Simulation summary

With HSE06 on r2SCAN geometries, we obtain for an In atom (neighbours O at 2.08, 2.09, 2.18, 2.21 and 2.23 Å; nearest metal Ga at 3.08 Å; 4.6 Å from the defect) at an O vacancy (charge +1; the missing O was bonded to 1 In, 1 Ga and 1 Zn; nearest metals Ga at 1.7 Å, Zn at 2.1 Å, In at 2.4 Å, Zn at 3.0 Å and Ga at 3.5 Å) in InGaZnO4 in the amorphous phase (remark: a learned potential made the glass; this form is never the stable one in HSE06) a s-projected atomic spin population (PAW sphere) of 0.002 electrons, a p-projected spin density integrated over the atomic PAW sphere of 0.001 electrons and a d-orbital spin population in the atom's PAW sphere of 0.001 electrons.